First-principles data

compound; space group; theory; ΔE_f [eV/atom]
tetragonal BiNiBa2N; P4/mmm, no. 123; r²SCAN+rVV10; -0.74